First-principles data

monoclinic HfO2 in P21/c, Al on Hf's site next to a vacancy of O, on the O site with 4 Hf neighbours at a mean 2.20 Å, net spin 1 μB at charge 0 and 0 μB at charge -1, in a metastable form at charge 0 by DFT-r2SCAN (remark: this method missed its lab check) → transition level ε(0/−) measured from the VBM 3.40 eV, transition level ε(0/−) measured down from the CBM 1.19 eV
α-cristobalite SiO2(101) surface with 4.9 NH2 groups per nm², Hf atom (bonded to 4 Cl, and to N and O of the surface) of intact adsorbed HfCl4, coverage 0.61 per nm² by r²SCAN ΔSCF on r²SCAN+rVV10 geometries (remark: not checked against measurements; one of several forms of this termination; the surface is metastable, as it has a lower form; less sure for a transition metal in a compound) → hafnium 4f7/2 core-electron binding energy shift (ΔCEBE) from Hf bonded to 4 Cl in gaseous HfCl4 -2.41 eV, Hf 4f7/2 CLS in the initial-state approximation, relative to Hf bonded to 4 Cl in an isolated HfCl4 molecule -1.57 eV, final-state term of ΔBE(Hf 4f7/2) vs. gas-phase HfCl4 (reference Hf bonded to 4 Cl) -0.84 eV